Formula; Case; Theory; Remark; Result
H-terminated Si(111) (one H per surface Si) after addition of 0.9 HF per nm²; recoil ejection of H from the surface, 1.15 nm² slab at 0 K, H launched at 3.647 eV along the outward normal from 0.69 Å below the top atom, 1 bond to substrate Si, single run; r2SCAN molecular dynamics; -; "ΔE_pot at 2.15 fs 1.07 eV; ΔE_pot at 4.97 fs 2.44 eV; ΔE_pot at 9.24 fs 3.08 eV; ΔE_pot at 15.44 fs 3.34 eV; ΔE_pot at 23.7 fs 3.44 eV; ΔE_pot at 34.2 fs 3.48 eV"
initially bare Cu(110), then modified (added Cl: 8.4 per nm²); recoil ejection of Cl from the surface, kick along the outward normal to the Cl atom, which has 3 Cl-Cu bonds to the surface and lies 0.41 Å below the highest atom, 0.72 nm² cell at 0 K, one trajectory after a recoil of 3.584 eV; r2SCAN molecular dynamics; -; "ΔE_pot at 13.51 fs 0.56 eV; ΔE_pot at 25.26 fs 1.26 eV; ΔE_pot at 42.09 fs 1.98 eV; ΔE_pot at 63.18 fs 2.49 eV; ΔE_pot at 84.67 fs 2.80 eV"
rearranged form of amorphous SiO2 with F; one impact of a neutral 25 eV Ar atom, incident along the normal, aimed at a point 0.1 Å from the highest atom, which is F, on a line that passes 0.10 Å from F 0.8 Å above the top and 1.02 Å from Si 0.4 Å below the top, slab at 0 K, depths below the host's highest atom, negative above it; r2SCAN molecular dynamics; "the total energy wasn't well conserved; one trajectory, not a mean; a learned potential made the glass"; "ΔE_pot at 1.2 fs 0.00 eV; ΔE_pot at 7.1 fs 0.15 eV; ΔE_pot at 13.1 fs 2.13 eV; ΔE_pot at 20 fs 10.17 eV; ΔE_pot at 41.5 fs 7.14 eV; ΔE_pot at 74.8 fs 10.25 eV"
rearranged form of amorphous HfO2 with F, then modified (O replaced by 2 F: 3.3 per nm²); recoil ejection of HfF from the surface, kick along the outward normal to the group HfF as a whole, which has 6 Hf-F bonds to the surface and whose Hf lies 1.82 Å below the highest atom, 1.19 nm² cell at 0 K, one trajectory after a recoil of 15.9 eV; r2SCAN molecular dynamics; "may be off, as the trajectory didn't conserve energy well; a learned potential made the glass"; "ΔE_pot at 141.75 fs 8.29 eV; ΔE_pot at 170.66 fs 8.49 eV; ΔE_pot at 194.66 fs 8.87 eV; ΔE_pot at 220.96 fs 8.76 eV; ΔE_pot at 250.65 fs 9.10 eV"